{"formula": "Hf-substituted C54-TiSi2(111) (Si-terminated, one Si → Hf, site depth 0.6 Å)", "case": "axes a < b < c", "xc": "r²SCAN+rVV10 on rescaled rev-vdW-DF2 geometries", "remark": "the same calculation in rev-vdW-DF2 missed its lab check on pure metals; the clean surface is partly reconstructed", "substitution energy (Hf taken from solid Hf, Si returned to solid Si) [eV]": 1.66, "segregation energy (from the like site 4.4 Å deep, negative if this site is favored) [eV]": 0.46}
{"formula": "Cu_Mo defect 1.7 Å beneath the Si-terminated hexagonal MoSi2(10-11) surface", "xc": "BEEF-vdW on rescaled rev-vdW-DF2 geometries", "remark": "the same calculation in rev-vdW-DF2 missed its lab check on pure metals", "substitution energy (Cu taken from solid Cu, Mo returned to solid Mo) [eV]": 2.02, "segregation energy (from the like site 4.6 Å deep, negative if this site is favored) [eV]": -0.82}
{"formula": "Zn substituting for one Ni atom at a depth of 0.5 Å in Ni/Si-terminated NiSi(111)", "case": "axes b < a < c", "xc": "RPBE on rescaled rev-vdW-DF2 geometries", "remark": "the same calculation in rev-vdW-DF2 missed its lab check on pure metals", "substitution energy (Zn taken from solid Zn, Ni returned to ferromagnetic solid Ni) [eV]": 0.66, "segregation energy (from the like site 4.0 Å deep, negative if this site is favored) [eV]": -1.33}
{"formula": "B in place of one Rh atom 3.3 Å below the Si-terminated MnP-type RhSi(011) surface", "case": "axes b < a < c, B relaxes off the site", "xc": "rev-vdW-DF2", "remark": "this method missed its lab check on pure metals", "substitution energy (B taken from gaseous BH3 minus 3/2 H2, Rh returned to solid Rh) [eV]": 2.37}
{"formula": "Si-terminated tetragonal WSi2(112) with one W atom 3.1 Å below the surface replaced by O", "case": "O relaxes off the site", "xc": "r²SCAN+rVV10 on rescaled rev-vdW-DF2 geometries", "remark": "the same calculation in rev-vdW-DF2 missed its lab check on pure metals", "substitution energy (O taken from gaseous H2O minus H2, W returned to solid W) [eV]": 2.55, "segregation energy (from the like site 5.1 Å deep, negative if this site is favored) [eV]": -0.83}
{"formula": "Si substituting for one Co atom at a depth of 4.1 Å in Al/Co-terminated CoAl(110)", "xc": "rev-vdW-DF2", "remark": "this method missed its lab check on pure metals", "substitution energy (Si taken from solid Si, Co returned to ferromagnetic solid Co) [eV]": 2.20}
{"formula": "Sb in place of one Ru atom 0.7 Å below the Ru(10-10) surface", "case": "Sb relaxes off the site", "xc": "BEEF-vdW on rescaled rev-vdW-DF2 geometries", "remark": "the same calculation in rev-vdW-DF2 missed its lab check on pure metals", "substitution energy (Sb taken from gaseous SbH3 minus 3/2 H2, Ru returned to solid Ru) [eV]": -2.77, "segregation energy (from the like site 4.6 Å deep, negative if this site is favored) [eV]": -2.28}
{"formula": "single germanium solute atom on a substitutional site 1.2 Å below the (110) surface of copper", "xc": "r²SCAN+rVV10 on rescaled rev-vdW-DF2 geometries", "remark": "the same calculation in rev-vdW-DF2 missed its lab check on pure metals", "substitution energy (Ge taken from solid Ge, Cu returned to solid Cu) [eV]": -0.25, "segregation energy (from the like site 3.7 Å deep, negative if this site is favored) [eV]": -0.28}
{"formula": "O in place of one Pt atom 4.0 Å below the Si-terminated PtSi(011) surface", "case": "axes b < a < c, O relaxes off the site", "xc": "r²SCAN+rVV10 on rescaled rev-vdW-DF2 geometries", "remark": "the same calculation in rev-vdW-DF2 missed its lab check on pure metals", "substitution energy (O taken from gaseous H2O minus H2, Pt returned to solid Pt) [eV]": 1.18}
{"formula": "W substituting for one Si atom at a depth of 4.4 Å in Co/Si-terminated CoSi(100)", "xc": "BEEF-vdW on rescaled rev-vdW-DF2 geometries", "remark": "the same calculation in rev-vdW-DF2 missed its lab check on pure metals; the clean slab may be magnetic", "substitution energy (W taken from solid W, Si returned to solid Si) [eV]": 2.17}
{"formula": "Zr_Ru defect 1.3 Å beneath the Al-terminated (100) surface of RuAl", "xc": "rev-vdW-DF2", "remark": "this method missed its lab check on pure metals", "substitution energy (Zr taken from solid Zr, Ru returned to solid Ru) [eV]": 1.18, "segregation energy (from the like site 4.3 Å deep, negative if this site is favored) [eV]": 0.98}
{"formula": "Pd on Ti's site in amorphous TiN", "case": "mean over sites", "xc": "RPBE on r²SCAN geometries", "remark": "not checked against measurements; a learned potential made the glass", "substitution energy (against bulk Pd and bulk Ti) [eV]": 2.89}